DFT results

Bi6 Ca1 Pt5 in R32 by DFT-PBEsol (remark: doubtful: the cell and its end members may not have kept one structure) → energy of mixing from CaBi and PtBi in the P63/mmc structure -1.397 meV/atom
Bi2 Ca1 Pt1 in P-6m2 by BEEF-vdW (remark: doubtful: the cell and its end members may not have kept one structure) → energy of mixing from CaBi and PtBi in the P63/mmc structure 185.2 meV/atom
Ca2PtBi3 in R32 by PET-OMat-S (machine-learned potential) (remark: doubtful: the cell and its end members may not have kept one structure) → energy of mixing from CaBi and PtBi in the P63/mmc structure 68.64 meV/atom